DFT results

- hafnium aluminum nitride Hf₂AlN (R-3m), neutral V(Hf) defect, supercell of 28 atoms: DFT-HSE06 density of states within about 0.4 eV of the Fermi level 0.259 states/eV per atom
- SrMgAl3 (I-4m2): r2SCAN-L density of states within about 0.4 eV of the Fermi level 0.293 states/eV per atom
- intermetallic Nb₃W₃PtAl (R3): DFT-HSE06 density of states within about 0.4 eV of the Fermi level 0.773 states/eV per atom
- lithium thallium titanium chloride LiTl₂TiCl₆ (R-3), neutral V(Li) defect, supercell of 40 atoms: DFT-r2SCAN (remark: doubtful) density of states within about 0.4 eV of the Fermi level 0.192 states/eV per atom
- TaNbInC (P-6m2): DFT-r2SCAN density of states within about 0.4 eV of the Fermi level 0.402 states/eV per atom
- intermetallic Y₃RhZn₂ (P4/mmm), neutral V(Y) defect (14-fold site), supercell of 24 atoms: DFT-PBEsol density of states within about 0.4 eV of the Fermi level 0.699 states/eV per atom
- intermetallic Mg₂PdNi (P4/mmm): r2SCAN-L density of states within about 0.4 eV of the Fermi level 0.385 states/eV per atom
- Ni3Pt5Si8Ge8 (I4/mmm): SOGGA density of states within about 0.4 eV of the Fermi level 0.359 states/eV per atom